- cubic ZrZnK2O4 (F-43m): PBE density 2.778 g cm⁻³, mean nearest-neighbour (NN) spacing 2.375 angstrom, length of lattice vector a 8.940 angstrom, average nearest-neighbor distance at the 4-coordinate Zn site 1.929 angstrom
- PbSiBi2 (R3m): LDA volume per atom 28 A^3/atom
- tetragonal Sc2O2Te (I4/mmm): MACE-MPA-0 (machine-learned potential) formation energy from the elements -2.9 eV atom⁻¹
- tetragonal TiHf3O8 (I-42m): HSE06+D3(BJ)-ATM computed minimum direct band gap 5.250 eV
- tetragonal Ta3Sr2NaO10 (P4/mmm): PBE formation energy from the elements -2.9 eV atom⁻¹
- trigonal Cu3Cd2MgO6 (P3m1): MACE-MPA-0 (machine-learned potential) (remark: without LO-TO splitting) highest optical phonon frequency at Γ 514 cm⁻¹
- δ-SnAu (P6_3/mmc): PBE density of electronic states g(E) within roughly 0.2 eV on either side of the Fermi level 0.336 states/eV per atom, ⟨v_F⟩ 11.32 10⁵ m/s
- Si3Ge2Sn (P3m1), +3.6% biaxial strain in the (0001) plane: LDA energy difference ΔE with respect to the unstrained lattice 29.53 meV atom⁻¹, average in-plane stress (σ_xx + σ_yy)/2 (tensile > 0) 5.449 GPa
- tetragonal OsK2I5Br (I4mm): RPBE formation energy from the elements -0.8 eV atom⁻¹
- NiAg11Sn3Sb (Pm): MACE-MPA-0 (machine-learned potential) (remark: without LO-TO splitting) highest optical phonon frequency at Γ 140 cm⁻¹
- cubic PbHfSr2O6 (Fm-3m): PBEsol formation energy from the elements -2.6 eV atom⁻¹
- hexagonal ZnPbS2 (P-6m2), at 1 GPa: rev-vdW-DF2 length of lattice vector a 3.863 angstrom, lattice constant c 16.59 angstrom, density 5.213 g cm⁻³, mean nearest-neighbour (NN) spacing 2.458 angstrom, minimum first-shell distance around Zn 2.235 angstrom, longest Zn–neighbour distance in the first coordination sphere 2.235 angstrom